First-principles data

* CaIn$_{5}$Bi$_{2}$ (Pbam, No. 55): r2SCAN+rVV10 optical reflectivity R at 450 nm 74 %, optical reflectivity R at 550 nm 74 %, optical reflectivity R at 633 nm 76 %, optical reflectivity R at 650 nm 76 %
* Ca$_{2}$CuRhN$_{2}$ (Pmmm, No. 47): r2SCAN optical reflectivity R at 450 nm 32 %, optical reflectivity R at 550 nm 39 %, optical reflectivity R at 633 nm 43 %, optical reflectivity R at 650 nm 43 %
* Pt2ZnAl3 (Pmc21): r2SCAN optical reflectivity R at 450 nm 48 %, optical reflectivity R at 550 nm 44 %, optical reflectivity R at 633 nm 47 %, optical reflectivity R at 650 nm 48 %
* Sc$_{4}$IrAl$_{12}$ (Im$\bar{3}$m, No. 229): r2SCAN optical reflectivity R at 450 nm 57 %, optical reflectivity R at 550 nm 60 %, optical reflectivity R at 633 nm 57 %, optical reflectivity R at 650 nm 57 %
* Mn$_{2}$WGe (I4/mmm, No. 139): r2SCAN optical reflectivity R at 450 nm 52 %, optical reflectivity R at 550 nm 59 %, optical reflectivity R at 633 nm 57 %, optical reflectivity R at 650 nm 57 %
* Ni$_{2}$PdAs (Cmcm, No. 63): r2SCAN optical reflectivity R at 450 nm 45 %, optical reflectivity R at 550 nm 51 %, optical reflectivity R at 633 nm 55 %, optical reflectivity R at 650 nm 56 %
* La$_{2}$NiP (Cmcm, No. 63): r2SCAN+rVV10 optical reflectivity R at 450 nm 38 %, optical reflectivity R at 550 nm 42 %, optical reflectivity R at 633 nm 41 %, optical reflectivity R at 650 nm 41 %
* LuNiAl2 (Cmcm): r2SCAN optical reflectivity R at 450 nm 55 %, optical reflectivity R at 550 nm 53 %, optical reflectivity R at 633 nm 57 %, optical reflectivity R at 650 nm 58 %